First-principles data

formula & system & functional & remark & result \\
\hline
a-InZnO (In:Zn = 5:1) & In atom (bonded to 4 O; 3.85 Å from the defect) at interstitial H (charge +1; as a hydroxyl; nearest metals In at 2.6 Å, In at 2.8 Å, In at 2.9 Å, In at 2.9 Å and In at 3.1 Å) & HSE06 on r2SCAN geometries & such values missed their lab check, which had only other elements; a learned potential made the glass & ¹¹⁵In quadrupole coupling C_Q (eQV_zz/h) 287 MHz \\
amorphous In-Zn oxide (In:Zn = 2:1) & In atom (bonded to 5 O at 2.06 to 2.21 Å), defect-free, quenched sample 7 & r2SCAN with semicore states & such values missed their lab check, which had only other elements; a learned potential made the glass; the sign means little, as η is near 1 & ¹¹⁵In quadrupole coupling C_Q (eQV_zz/h) 84 MHz \\
a-InGaO (In:Ga = 2:1) & In atom (bonded to 6 O at 2.05 to 2.56 Å), pristine, quenched model 5 & LAK on r2SCAN geometries & such values missed their lab check, which had only other elements; a learned potential made the glass & ¹¹⁵In quadrupole coupling C_Q (eQV_zz/h) 247 MHz \\
non-crystalline In–Ga–Zn oxide with [In]:[Ga]:[Zn] = 4:1:1 & In atom (bonded to 6 O at 2.05 to 2.53 Å), pristine, quenched model 5 & LAK on r2SCAN geometries & such values missed their lab check, which had only other elements; a learned potential made the glass & ¹¹⁵In quadrupole coupling C_Q (eQV_zz/h) 228 MHz \\
amorphous InGaZnO4 (cooled at 3 K/ps) & In atom (bonded to 6 O; 3.42 Å from the defect) at an O vacancy with one H 2.2 Å away (charge -1; as H on metal; the missing O was bonded to 2 Ga and 1 Zn; the metals nearest to the vacant site are Ga at 1.6 Å, Ga at 1.6 Å, Zn at 2.1 Å, Ga at 3.2 Å and Zn at 3.4 Å) & DFT (r2SCAN) & such values missed their lab check, which had only other elements; a learned potential made the glass; metals trap two of the electrons, and in HSE06 such forms are almost never as stable as charge +1 & ¹¹⁵In quadrupole coupling C_Q (eQV_zz/h) -107 MHz; EFG asymmetry parameter η 0.72 \\